Simulation summary

crystal, space group, system, functional, calculated largest spacing between adjacent energy levels near the Fermi level [eV], calculated ε(lowest unoccupied) − ε(highest occupied) [eV], measured
LiInSe2, I41/amd, -, GW (G0W0@r2SCAN), 1.181, 1.181, LiInSe2 (Pna21): band gap = 2.86 eV
LaTa3O9, Pnma, "neutral Ta-on-La antisite, 52-atom cell", HSE06, 2.472, 0.000, undoped LaTa3O9 (perovskite): band gap = 3.87 eV
scheelite-type strontium molybdate, I4_1/a, "Re-on-Sr substitution (Re_Sr), 1 out of 4", r2SCAN, 1.614, 0.167, -
monoclinic chromium pentafluoride, C2/c, -, LDA, 1.678, 0.000, -